Simulation summary

* wurtzite AlN [P63mc], Be on Al's site next to Ca on Al's site, charge -1, spin 1/2, about C1 symmetry, nucleus: Al with 4 N at 1.85 to 1.92 Å, 1.92 Å from the atom with the most spin: r2SCAN on HSE06 geometries (remark: the isotropic part lacks core polarization) isotropic ²⁷Al hyperfine coupling a -23.0 MHz, axial ²⁷Al hyperfine coupling b (A∥ = a + 2b) 0.70 MHz
* hydrogen-terminated germanium (111) with one Ge-H bond per top-layer atom, etch step (*Ge)3GeH + I(g) → (*Ge)3Ge• + HI(g) (I• taking H), 1.25 nm² cell: RPBE//r2SCAN+rVV10 (remark: r2SCAN+rVV10 missed its lab check on barriers; a barrierless path may exist; a lower path may exist; no saddle was found; semilocal DFT tends to lower or remove radicals' barriers) activation barrier (from the adsorbed state) 0.09 eV
* Cl substituting for Si at the coincidence interface of tetragonal MoSi2(110) with N-terminated wurtzite AlN(000-1), substituting for Si 0.9 Å from the interface plane, one solute atom per 0.71 nm², matched at 4:9 surface cells, rotated by 0.1°, AlN strained by -2.8% and -3.1%: DFT-r2SCAN (remark: not checked against measurements; an idealized interface, with no sites tried inside the AlN) segregation energy from a substitutional site in bulk MoSi2 (negative if bound) -2.86 eV
* TiN(111), with a full layer of NH in the places of the next N, band of the antisymmetric Ti-N stretch of NH bonded to three Ti (mixed with the Ti-N stretch of NH bonded to three Ti; 19 modes per cell), 0.9 nm² cell: DFT-PBEsol (remark: such values missed their lab check in r2SCAN+rVV10; an idealized termination; less sure, as it couples to atoms that were held) harmonic wavenumber (intensity-weighted mean) 419 cm-1
* P42/nmc-phase Hf0.5Zr0.5O2 whose cation sites are 6.25% Er and whose O sites are 1.56% vacant, the vacancies compensating the dopant, clamped to the polar phase's (111) plane at 0% biaxial strain, in its own lowest orientation, one quasi-random Hf15Zr15Er2O63 cell: HSE06 on r2SCAN+rVV10 geometries (remark: not checked against measurements; 4f levels left out) highest filled level relative to the polar Pca21 film's (aligned at the anions) -0.11 eV, lowest empty level relative to the polar Pca21 film's (aligned at the anions) 0.79 eV
* amorphous HfO2 on an amorphous Al2O3 substrate, Hf atom (bonded to 7 O at 1.99 to 2.50 Å; 2.9 Å from the defect's centre; 1.0 Å into the amorphous HfO2 from the interface) at interstitial H (charge +1; 0.6 Å into the amorphous HfO2 from the interface) in a stack: HSE06 ΔSCF (remark: atoms' shifts narrowly missed their lab check; one small model of the interface; includes a wider rearrangement of the stack; the frozen core made Hf's shifts 21% too large in test molecules) core-level Hf 4f binding-energy shift (relative to the same atom without the defect) 0.22 eV
* a-In-Zn-O (cation ratio In:Zn = 1:5), In atom (bonded to 5 O at 2.08 to 2.18 Å), defect-free, quenched sample 6: LAK on r2SCAN geometries (remark: such values missed their lab check, which had only other elements; a learned potential made the glass) quadrupole coupling C_Q of ¹¹⁵In 128 MHz
* the reaction Al(N(CH3)2)2(acac)* → Al(N(CH3)2)(acac)* + N(CH3)2* on Al/Cu-terminated η2-CuAl(001) (axes b < c < a), acac: acetylacetonate: harmonic transition-state theory on r2SCAN+rVV10//rev-vdW-DF2 (remark: the same calculation in rev-vdW-DF2 missed its lab check on barriers) log10 of the forward rate constant in s⁻¹ (200 °C) 7.3, log10 of the forward rate constant in s⁻¹ (300 °C) 8.5, log10 of the forward rate constant in s⁻¹ (400 °C) 9.2, log10 of the backward rate constant in s⁻¹ (300 °C, per site at unit coverages) 7.7, log10 of the reaction probability per collision from the gas (300 °C) 0.0
* α-cristobalite SiO2(101) with 4.9 single silanols per nm², loss peak (mostly the Si-O stretch of O bonded to In and Si) in the infrared difference spectrum (after less before, reacting groups only, field normal to the surface, 20 cm-1 line width) of the step In-O-H* + HfCl4 → In-O-HfCl3* + HCl (earlier: InMe3 binds at O-H and loses Me as CH4, then H2O replaces the grafted group's Me with OH, releasing CH4 (twice)), 1.6 nm² cell: r2SCAN+rVV10 (remark: such values missed their lab check in r2SCAN+rVV10; the product may have lower forms) harmonic wavenumber 1044 cm-1
* Al3Zr [I4/mmm], interstitial C next to a vacancy of Zr, D023 structure: RPBE (remark: not checked against measurements) formation energy relative to that of C's most stable site (extreme Al-rich limit, where a native defect costs no energy) 0.00 eV, formation energy relative to that of C's most stable site (extreme Zr-rich limit, where a native defect costs no energy) 2.42 eV, formation energy relative to that of C's most stable site (chemical potentials midway between their two extremes) 1.20 eV
* Al4Sb3As [P-43m], interstitial N, an ordered alloy: r2SCAN+rVV10 with HSE06 band edges (remark: a lower state may be missing) highest stable charge 1 e, lowest stable charge -3 e
* β-Si3N4(0001) with NH2 and NH coverages of 6.0 and 6.0 nm⁻², band of the symmetric N-H stretch of NH2 bonded to Si (one mode per cell) at the reacting site before the step N-H* + N-HfCl3* → (N)2HfCl2* + HCl (earlier: HfCl4 binds at N-H and loses Cl as HCl), 1.5 nm² cell: rev-vdW-DF2 (remark: such values missed their lab check in r2SCAN+rVV10) harmonic wavenumber 3437 cm-1
* In2O3 with an amorphous structure, O atom (of a hydroxyl; neighbours In at 2.15 Å (which has 5 O), In at 2.17 Å (5 O), In at 2.52 Å (6 O); H at 0.989 Å; 0.99 Å from the defect) at an O vacancy holding two H (charge +2; as one H on metal and a hydroxyl; the missing O was bonded to 4 In; nearest metals In at 2.0 Å, In at 2.3 Å, In at 2.4 Å, In at 2.9 Å and In at 4.0 Å): LAK ΔSCF on r2SCAN geometries (remark: a learned potential made the glass; without the cell's charged background, about 0.2 eV higher per unit of positive charge) core-level O 1s binding-energy shift (relative to its element's mean in the defect-free film) 1.63 eV
* HfZrO4 [Pc], Al on Zr's site next to W on Hf's site, polar orthorhombic phase, Hf and Zr in alternate (001) planes, charge -3, spin 1, about C1 symmetry, nucleus: Zr with 7 O at 2.04 to 2.29 Å, 3.44 Å from the atom with the most spin: DFT-HSE06 (remark: hardly checked against measurements for such a metal; the isotropic part lacks core polarization) axial ⁹¹Zr hyperfine coupling b (A∥ = a + 2b) 0.42 MHz
* HCHO* → CH2* + O* step on rhodium(111) carrying 2.5 preadsorbed N,N'-dimethylacetamidinate (Me-amd) ligands per nm², 1.57 nm² cell, Me-amd: N,N'-dimethylacetamidinate: r2SCAN+rVV10//rev-vdW-DF2 (remark: the same calculation in rev-vdW-DF2 missed its lab check on clean surfaces' barriers; the slab's lower magnetic state isn't used; the clean surface's cell may differ in width) energy of the transition state less that on the clean surface, both relative to the gas -0.02 eV
* amorphous oxide with a metal composition of In:Ga:Zn = 1:4:1, O atom (neighbours Ga at 1.78 Å (which has 4 O), Zn at 1.91 Å (5 O), Zn at 2.02 Å (5 O)), defect-free, quenched sample 5, 1 eV broadening, energy scale calibrated to ZnO's measured peak: r2SCAN with a full core hole (remark: not checked against measurements; a learned potential made the glass) peak cross-section of the O K-edge absorption (1st of 4 peaks) 1.26 Mb, peak cross-section of the O K-edge absorption (2nd of 4 peaks) 0.56 Mb, peak cross-section of the O K-edge absorption (3rd of 4 peaks) 0.44 Mb, peak cross-section of the O K-edge absorption (4th of 4 peaks) 0.49 Mb
* monoclinic HfO2, W_Hf-C_O, charge +1, spin 1/2, on the O site with 4 Hf at a mean 2.20 Å, about C1 symmetry, nucleus: Hf with 6 O at 2.03 to 2.23 Å and 1 C at 2.44 Å, 2.44 Å from the atom with the most spin: PBEsol on HSE06 geometries (remark: hardly checked against measurements for such a metal; this charge is never the stable one; the isotropic part lacks core polarization) isotropic ¹⁷⁷Hf hyperfine coupling a 30.5 MHz, axial ¹⁷⁷Hf hyperfine coupling b (A∥ = a + 2b) 7.48 MHz
* three-N-backbonded Ga dangling bond plus SH near the interface between SiO2 and the polar faces of Al0.25Ga0.75N, 0.6 Å into the Al0.25Ga0.75N from interface 1, the metal face, (0001), of Al0.25Ga0.75N against SiO2: DFT-HSE06 (remark: one site in one model; a lower structure may be missing; the passivant also bonds to other atoms; the passivant doesn't stay bonded at the defect; the defect moves or rebonds away from this site; its depth differs with its charge; this method missed its lab check) transition level above valence band of Al0.25Ga0.75N (+2/+1) 1.09 eV
* adsorbate-free Co(0001), N atom (bonded to H and 2 C, and to Co of the surface) of intact adsorbed HNMe2, coverage 1.19 per nm²: PBEsol ΔSCF on r2SCAN+rVV10 geometries (remark: not checked against measurements) core-level N 1s binding-energy shift (relative to N bonded to H and 2 C in gaseous HNMe2, after adding the adsorbate-free surface's work function) 0.02 eV
* W2N [No. 141], self-supporting film (orientation (101), thickness 0.38 nm), 6 atomic layers, both faces W-terminated and cut 0.94 Å above the next N/W layer: RPBE on rescaled r2SCAN geometries density of states at the Fermi level 0.973 states/(eV atom)
* the reaction Hf(NH3)Cp2* → Hf(NH2)Cp2* + H* on Hf/N-terminated HfN(100): optB88-vdW//rev-vdW-DF2 (remark: this method puts whole depositions too far uphill) reaction energy (each species adsorbed separately) -1.42 eV
* NbN [No. 187], Pd_Nb defect, rich limits set by the pure elements or spontaneous vacancies, ignoring other compounds: RPBE on r2SCAN geometries (remark: not checked against measurements) solution energy (Nb-rich, Pd from bulk Pd) 3.66 eV, solution energy (N-rich, Pd from bulk Pd) 1.75 eV
* 3C-SiC, Pt_i defect, charge +2: DFT-r2SCAN distance from Pt to C (the nearest C) 1.86 Å, stretching force constant between Pt and C (the nearest C) 26.3 eV/Å², distance from Pt to C (the 2nd to 3rd nearest C) 2.18 Å, stretching force constant between Pt and C (the 2nd to 3rd nearest C) 9.1 eV/Å², distance from Pt to Si (the 2 nearest Si) 2.20 Å, stretching force constant between Pt and Si (the 2 nearest Si) 16.5 eV/Å²
* the gas-phase abstraction Zn(C2H5)2 + CH3 → Zn(C2H4)(C2H5) + CH4: transition-state theory with Eckart tunneling on CCSD(T)//ωB97X-D3(BJ) (remark: this method's rates of abstraction were about tenfold off measurements; its basis overbinds saddles with such heavy atoms, so the barrier is probably too low) log10 of the rate constant in cm³ molecule⁻¹ s⁻¹ (100 °C, high-pressure limit) -18.4, log10 of the rate constant in cm³ molecule⁻¹ s⁻¹ (200 °C, high-pressure limit) -17.4, log10 of the rate constant in cm³ molecule⁻¹ s⁻¹ (300 °C, high-pressure limit) -16.6, log10 of the rate constant in cm³ molecule⁻¹ s⁻¹ (400 °C, high-pressure limit) -16.0
* Si(100)(2×1) with 0.5 ML OH and 0.5 ML H paired on each dimer, with OH confined to one side of the row, C atom (in C5H8O2; bonded to 3 H and C; one of 2 alike) of reacted acetylacetone (enol) (inserted into a surface Si-Si bond), coverage 0.85 per nm²: HSE06 ΔSCF on r2SCAN+rVV10 geometries (remark: not checked against measurements; the surface is metastable, as it has a lower form; other products may be lower) core-level C 1s binding-energy shift (relative to C bonded to 3 H and C in gaseous Hacac, a mean over 2 such atoms) -2.05 eV
* perovskite BaZrO3 with 2 substitutional Nd_Ba and 1 V_Ba in 8 formula units, lowest arrangement found, stress-free, space group Pmm2, pseudocubic axes a ≤ b ≤ c: DFT (LDA) (remark: the same calculation in r2SCAN+rVV10 missed its lab check; the cell is polar, so this may be a frozen ferroelectric's response) soft-mode frequency along a 225 cm-1, soft-mode frequency along b 196 cm-1, soft-mode frequency along c 44 cm-1, soft-mode share of the ionic permittivity along a 0.11, soft-mode share of the ionic permittivity along b 0.11, soft-mode share of the ionic permittivity along c 0.21
* rearranged form of fluorinated hexagonal La2O3(0001), with F, after replacing 1.7 O per nm² by 2 F each, removal of one surface atom as LaF3(g), 1.20 nm² cell: HSE06//r2SCAN+rVV10 (remark: not checked against measurements; an upper bound) removal energy (at the easiest site found, with any ligands taken from the surface) 4.22 eV
* a 2-atom Ni cluster on bare TaC(100), lowest flat-lying form: r2SCAN+rVV10 shortest Ni-Ni distance within the cluster 2.32 Å, shortest distance to a surface C atom 1.79 Å, net Bader charge on the cluster -0.32 e, net Hirshfeld spin moment on the cluster 0.0 μB, adhesion energy against the free cluster frozen in this shape (positive if bound) 5.96 eV
* bare Ru(0001), band of the rock of CH3 bonded to In (the lower in wavenumber of 2 such; 3 modes per cell) at the reacting site after the step InMe3 → InMe2* + Me*, 1.0 nm² cell: r2SCAN+rVV10 (remark: such values missed their lab check in r2SCAN+rVV10; the product may have lower forms) harmonic wavenumber (intensity-weighted mean) 654 cm-1, harmonic wavenumber with D in place of H 489 cm-1
* CO2 dissociation to CO + O on Ir(211) with 7.3 preadsorbed CO per nm², 1.09 nm² cell: harmonic transition-state theory on optB88-vdW//rev-vdW-DF2 (remark: the same calculation in rev-vdW-DF2 missed its lab check on clean surfaces' barriers; the layer rearranges into a lower form than its reference; the layer has a lower arrangement that the search missed; the barrier may be too high, as the path starts above the reactants' lowest state; counts from the reactant's rearranged layer) log10 of the forward rate constant in s⁻¹ (200 °C) 5.0, log10 of the forward rate constant in s⁻¹ (300 °C) 6.5, log10 of the forward rate constant in s⁻¹ (400 °C) 7.6
* homogeneous gas-phase protolytic reaction between Nb(NH2)2F3 and NH3 producing Nb(NH2)3F2 and HF: ωB97M-V//ωB97X-D3(BJ) (remark: this method missed its lab check on transition metals' reaction enthalpies) reaction enthalpy at 298 K 88.2 kJ/mol, Gibbs energy of reaction at 100 °C and 1 bar 92.0 kJ/mol, Gibbs energy of reaction at 200 °C and 1 bar 92.7 kJ/mol, Gibbs energy of reaction at 300 °C and 1 bar 93.2 kJ/mol, Gibbs energy of reaction at 400 °C and 1 bar 93.5 kJ/mol
* wurtzite GaN [P63mc], Be on Ga's site next to Fe on Ga's site, charge 0, spin 3, about C1 symmetry, nucleus: Fe with 4 N at 1.96 to 1.98 Å, part of the defect and with the most spin: DFT-HSE06 (remark: transition-metal guests' couplings missed their lab check; a state with opposed spins is lower; not HSE06's ground state; the orbital term is left out, and may be large) principal ⁵⁷Fe hyperfine value (smallest in size) -12.8 MHz, principal ⁵⁷Fe hyperfine value (middle in size) -12.8 MHz, principal ⁵⁷Fe hyperfine value (largest in size) -12.9 MHz, core-polarization part of the isotropic ⁵⁷Fe hyperfine coupling -22.9 MHz